Simulation summary

the gas-phase dissociation NiCp → Ni + Cp / ωB97M-V//ωB97X-D3(BJ) (remark: not checked against measurements) / BDE(0 K): 2.93 eV
protolytic elimination of C2H6 from Al(C2H5)3 + HCl to form Al(C2H5)2Cl in the gas phase / transition-state theory with Eckart tunneling on CCSD(T)//ωB97X-D3(BJ) (remark: the same calculation in ωB97M-V missed its lab check on rates; overstated, as the saddle lies below the reactants) / log10 of the high-pressure-limit rate constant (cm³ molecule⁻¹ s⁻¹) at 100 °C: -13.4 / log10 of the high-pressure-limit rate constant (cm³ molecule⁻¹ s⁻¹) at 200 °C: -13.3 / log10 of the high-pressure-limit rate constant (cm³ molecule⁻¹ s⁻¹) at 300 °C: -13.3 / log10 of the high-pressure-limit rate constant (cm³ molecule⁻¹ s⁻¹) at 400 °C: -13.2
c-Si, N_{Si}-Sb_{Si} pair, charge 0, C3v symmetry, atom: the defect's N, with 3 Si as neighbours / r2SCAN / largest principal self-force constant with all other atoms frozen: 19.5 eV/Å² / self-force constant along the middle principal axis with the rest of the lattice frozen: 18.9 eV/Å² / on-site IFC (softest axis, other atoms fixed): 5.57 eV/Å²
SiC (F-43m, cubic), perfect 0° (screw) dislocation, dislocation with b = 1/2⟨110⟩ lying along ⟨110⟩, lowest-lying core structure located, periodic dipole model, 15 Å between cores / r2SCAN (remark: the same calculation in HSE06 missed its lab check) / highest occupied electronic state referenced to the bulk valence band edge (bulk E_g = 1.72 eV): 0.40 eV / lowest unoccupied state above the bulk valence band maximum, for a bulk band gap of 1.72 eV: 1.80 eV
cyclo-CCCHCH(O)CHCH adsorbed on Mo(110) / rev-vdW-DF2 (remark: some starts fell apart, so it may be short-lived) / shortest O–Mo bond length between adsorbate and surface: 2.07 Å / shortest C–Mo bond length between adsorbate and surface: 2.11 Å / d_O–C of the adsorbed species: 1.51 Å / longest C-C bond length in the adsorbate: 1.53 Å
inward N diffusion step at the NiSi(111) surface terminated by Ni and Si, axes b < a < c, the most weakly bound atom of an adsorbed layer of 10.4 N atoms/nm² (8 per cell), with the others left on the surface, from its most stable site up to 2.15 Å deep to that 2.15 to 4.3 Å deep / BEEF-vdW on rescaled rev-vdW-DF2 geometries (remark: not checked against measurements; a whole plane shifted sideways, so it may depend on the slab's size; metastable, as a structure with a displaced host atom lies lower) / overall activation energy (no ZPE): 1.87 eV
K_i in amorphous Zr2Al2O7, +1 charge state, Fermi level at the middle of the gap, averaged over supercells using the most stable site in each / HSE06 on r²SCAN geometries (remark: not checked against measurements; a learned potential made the glass) / solution energy relative to an isolated K atom: -1.60 eV
RuSi (Pm-3m), in tension along [100], other stresses relaxed / r2SCAN / E_strain at tensile strain ε = 1%: 1.8 meV atom⁻¹ / E_strain at tensile strain ε = 2.5%: 10.8 meV atom⁻¹ / E_strain at tensile strain ε = 5%: 41.0 meV atom⁻¹ / E_strain at tensile strain ε = 7.5%: 85.8 meV atom⁻¹
gas-phase reaction e + Mo(CO)(PH3) → CO⁺ + Mo(PH3) + 2e / CCSD(T)//ωB97X-D3(BJ) (remark: not checked against measurements; some of this molecule's thresholds have a large triples correction; a ground state's spin is unsure; a species has a lower, rearranged form; the neutral has a lower form) / thermochemical threshold E_th(0 K): 15.33 eV
zincblende GeSi, Ag_{Ge} defect / r²SCAN with HSE06 band edges (remark: unreliable, as a larger cell changes the relaxation energy greatly) / relaxation energy E_rel (hole capture, initial charge -1): 0.14 eV / mean energy of the phonons coupled to hole capture by a centre of charge -1: 33 meV
InGaZnO4 (P2/m), Al on Zn's site next to a vacancy of In, with its cations ordered, in its lowest form at each charge / r2SCAN (remark: not checked against measurements) / Ω_rel for q = -2 with E_F at the valence-band maximum: -5.5 Å3 / relaxation volume ΔV_rel of the -2 charge state, Fermi energy at the conduction band edge: -11.8 Å3 / biaxial strain coefficient of the formation energy ((001) plane, tensile strain positive) in charge state -2, Fermi energy at the valence-band maximum: 54 meV/% / first derivative of the defect formation energy with respect to tensile strain, [100] uniaxial stress, q = -2, Fermi level pinned at the top of the valence band: 38 meV/%
180° polarization domain wall on (21-30) in wurtzite-structure GaN, IDB* inversion domain boundary, kinks every 2½ unit cells, wall step by motion of these kinks, biaxial strain of +5% normal to the c axis / HSE06 on r²SCAN+rVV10 geometries (remark: not checked against measurements) / domain wall formation energy (DWE): 260.4 mJ/m² / domain-wall motion barrier per unit wall area: 150.2 mJ/m²
Li2AuGa (F-43m, cubic) / r²SCAN + Boltzmann transport (remark: this method missed its lab check) / carrier mean free path of the electrons at 295 K, as the ρλ product over the electron-phonon resistivity: 10.5 nm / current-weighted electron mean free path at 295 K: 10.9 nm
rutile TiO2 with 1 La for Ti and 1 interstitial H in 8 formula units, lowest arrangement found, stress-free, space group P1, the ideal rutile cell's axes a ≤ b / r²SCAN+rVV10 (remark: not checked against measurements; the rutile cell is partly reconstructed; undoped rutile TiO2 comes out much too soft; includes local shifts around the defects) / avg. Ti polar shift ∥ a: 0.024 Å / average polar shift of Ti in the b direction: 0.038 Å / mean polar off-centring of titanium along the c axis: 0.018 Å / P_ion (formal charges): 7.5 μC cm⁻²
hydroxylated m-HfO2(-111) (2.3 terminal OH nm⁻², 2.3 bridging OH nm⁻²), reaction O-H* + O-Hf(NMe2)3* → (O)2Hf(NMe2)2* + HNMe2 (later ligand exchange; following O-H* + Hf(NMe2)4 → O-Hf(NMe2)3* + HNMe2; the grafted Hf is bonded to two O of the surface), slab model with a 1.31 nm² lateral cell / HSE06-D3(BJ)//r²SCAN+rVV10 (remark: not checked against measurements) / energy of reaction to the separated products: 1.84 eV / reaction energy to separated products at the most favourable site found: 1.18 eV / pre-desorption reaction energy (to adsorbed products): 0.74 eV / ΔE_des of the gaseous product: 1.10 eV
t-ZrO2 (110) slab in vacuum (P42/nmc, 6 cation layers), indexing cell 3.6 Å × 3.6 Å × 5.2 Å, HCl uptake of 2 per 26 Å² per side / r²SCAN+rVV10 (remark: not checked against measurements; it may have no barrier to the lower form; only metastable) / interlayer separation Δz between cation planes 1 and 2 (plane 1 at the surface, two-face average): 2.515 Å / interlayer separation Δz between cation planes 2 and 3 (plane 1 at the surface, two-face average): 2.560 Å / interlayer separation Δz between cation planes 3 and 4 (plane 1 at the surface, two-face average): 2.547 Å
amorphous In-Ga-Zn oxide (In:Ga:Zn = 1:3:6), O atom (of a hydroxyl; neighbours Zn at 2.08 Å (which has 5 O), Zn at 2.15 Å (5 O), In at 2.32 Å (6 O); H at 0.966 Å; 0.97 Å from the defect) at interstitial H (charge +1; as a hydroxyl; nearest metals Zn at 2.5 Å, Zn at 2.5 Å, Zn at 2.5 Å, In at 2.6 Å and Zn at 3.1 Å) / HSE06 on r²SCAN geometries (remark: such values missed their lab check; a learned potential made the glass) / ¹⁷O QCC (C_Q): -5.89 MHz / asymmetry η_Q of the quadrupole coupling tensor: 0.61
silicon dangling bond backed by two Si and one O near the interface of SiO2 on Si0.75Ge0.25(001) biaxially strained to Si, 0.7 Å into the Si0.75Ge0.25 from interface 2, total charge 0, reaction: Si• + H2 → Si-H + H / r2SCAN (remark: one path at one site in one model; the released atom ends up bonded, not free; only H's modes are counted; the same calculation in HSE06 missed its lab check) / ZPE(TS) − ZPE(initial state), H isotope: -0.130 eV / zero-point energy of the transition state minus that of the reactant state, with deuterium: -0.092 eV / ΔZPE of the reverse barrier with hydrogen: -0.139 eV / zero-point shift of the backward barrier, ²H: -0.098 eV / ZPE(final state) − ZPE(initial state), H isotope: 0.009 eV / difference in zero-point energy between products and reactants, with deuterium: 0.006 eV
gaseous BCl2(OMe) / PBE0-D3(BJ) / electric dipole moment: 2.35 D / E_HOMO: -8.94 eV / computed E_gap (HOMO-LUMO): 8.55 eV / zero point energy: 130.4 kJ/mol / S° at T = 298 K: 334 J/(mol K) / harmonic IR peak position of the most intense band: 1384 cm^-1
substrate-free film of 3 cation layers cut parallel to (001) from crystalline TiO2 of the α-PbO2 structure type (Pbcn), bare slab, Miller indices for a 4.5 × 5.5 × 4.9 Å cell / r²SCAN+rVV10 (remark: not checked against measurements) / magnitude of the in-plane cation off-centering relative to the anions at the slab center: 0.040 Å / unsigned cation–anion polar displacement along the film normal at mid-thickness: 0.000 Å
anatase TiO2:Sb,N (2 Sb replacing Ti, 2 N replacing O, 8-formula-unit cell), zero-stress geometry, most favorable configuration found, SG Pmm2 / r²SCAN+rVV10 (remark: not checked against measurements) / CN_eff(Sb): 5.9 / largest antimony shift from the ideal position: 0.02 Å / largest nitrogen shift from the ideal position: 0.12 Å / largest oxygen shift from the ideal position: 0.17 Å
amorphous oxide of In and Ga in the atomic ratio 2:1, O atom (bonded to 2 In and 2 Ga; 3.90 Å from the defect) at interstitial H (charge +1; as a hydroxyl; nearest metals In at 2.5 Å, In at 2.6 Å, Ga at 2.6 Å, In at 2.6 Å and In at 2.7 Å) / HSE06 on r²SCAN geometries (remark: such values missed their lab check; a learned potential made the glass) / ¹⁷O QCC (C_Q): 2.06 MHz
GaSb (F-43m), interstitial Na at the antiphase boundary on (110), charge +1 / r²SCAN (VASP) / Q_Bader(Na), lowest-energy fault site: 0.8 e / d_min(Na–Ga) at the minimum-energy site in the fault: 2.756 Å / Bader charge of Na far from the fault: 0.8 e / smallest sodium–gallium separation well away from the fault: 2.796 Å
TaI4 on the Si-terminated (10-12) surface of TaSi2 / detailed balance with unit sticking on RPBE//rev-vdW-DF2 (remark: the same calculation in rev-vdW-DF2 missed its lab check on binding energies) / desorption rate constant at 200 °C, log10(k/s⁻¹): -1.7 / desorption rate constant at 300 °C, log10(k/s⁻¹): 1.7 / desorption rate constant at 400 °C, log10(k/s⁻¹): 4.1